(-111)-oriented monoclinic ZrO2 after surface hydroxylation (4.5 × 10¹⁴ OH/cm² in bridging sites), Hf atom (bonded to 4 Br, and to 2 O of the surface) of intact adsorbed HfBr4, at a coverage of 0.75/nm² by r2SCAN+rVV10 (remark: a bond of the surface opens) → smallest bond length d(Hf–Br) 2.54 Å, maximum bond distance r_max(Hf–Br) 2.69 Å, minimum adsorbate–substrate bond length d(Hf–O) 2.08 Å, d_max(Hf–O) to the surface 2.09 Å, height h above the top non-H atom of the adsorbate-free slab 1.4 Å